Computed values

HfS2 (hafnium disulphide), nanosheet by HISS → EA 4.89 eV